We ran PBEsol on a neutral Zr vacancy (site 2 of 2) in Zr2Ti2CrN5 (space group I4mm) (50-atom cell) (remark: not the ground state) and found that its near-Fermi-level density of states (DOS, window half-width ≈ 0.4 eV) is 0.358 states/eV per atom, its spin polarization ratio near the Fermi energy is 2.71 % and its highest spin magnetic moment among all atomic sites is 2.249 μB.
We ran r2SCAN+rVV10 on alpha-Cr and found that its near-Fermi-level density of states (DOS, window half-width ≈ 0.4 eV) is 0.676 states/eV per atom.
We ran HSE06 on zirconium zinc oxide (Zr8ZnO9) (space group R3) (far pair) and found that its near-Fermi-level density of states (DOS, window half-width ≈ 0.4 eV) is 0.301 states/eV per atom.
When a Pt-on-Al substitution (Pt_Al) (next to 2 Co and 6 Ru) in Ru-Co-Al compound Ru2CoAl3 (space group Fmmm) (1 in 12) is calculated with LDA, the near-Fermi-level density of states (DOS, window half-width ≈ 0.4 eV) is 0.672 states/eV per atom.
When a neutral Mg antisite on the Au site (Mg_Au) in Mg-Au-Sn compound Mg4Au2Sn (space group R-3m) (28-atom cell) is calculated with HSE06, the near-Fermi-level density of states (DOS, window half-width ≈ 0.4 eV) is 0.278 states/eV per atom.
We ran HISS on a neutral Ni antisite on the Sc site (Ni_Sc) in scandium nickel phosphide (ScNi2P2) (space group I4/mmm) (25-atom cell) and found that its near-Fermi-level density of states (DOS, window half-width ≈ 0.4 eV) is 0.262 states/eV per atom.
When the neutral Ni vacancy (Vac_Ni) in vanadium nickel silicide (V3Ni4Si4) (space group Immm) (33-atom cell) is calculated with LDA, the near-Fermi-level density of states (DOS, window half-width ≈ 0.4 eV) is 0.866 states/eV per atom.
When the neutral Ca vacancy (V_Ca) (13-fold site) in calcium bismuth nitride (Ca9Bi3N2) (space group P-3m1) (28-atom cell) is calculated with SCAN+rVV10, the near-Fermi-level density of states (DOS, window half-width ≈ 0.4 eV) is 0.138 states/eV per atom.